First-principles data

LAK on r2SCAN geometries predicts that crystalline InGaZnO4 (R3m) at a substitutional V doping level of 1.4×10²¹/cm³ (Zn-site fraction 11.1%) (crystalline, Ga and Zn in distinct layers, ordered neutral dopants, lattice constants fixed at pristine r2SCAN values, SOC neglected) (remark: not checked against measurements) has a calculated mean energy of the majority-spin V d level in the gap (above the valence band edge) of 1.93 eV, a calculated bottom of the majority-spin V d level in the gap (above the valence band edge) of 1.92 eV, a calculated top of the majority-spin V d level in the gap (above the valence band edge) of 1.94 eV, a filling of the majority-spin V d level in the gap of 100 % and a share on V of the majority-spin V d level in the gap of 83 %.